Computed values

| formula | symmetry | theory | result |
|---|---|---|---|
| monoclinic rubidium potassium chromium oxide RbKCrO4 | P21/m | r²SCAN | nearest neighbours (Cr–O) 1.63 Å; nearest neighbours (K–O) 2.68 Å; nearest neighbours (Rb–O) 3.01 Å |
| monoclinic intermetallic Fe2Pd8Al | C2/m | r²SCAN | nearest neighbours (Fe–Pd) 2.58 Å; nearest neighbours (Pd–Al) 2.60 Å |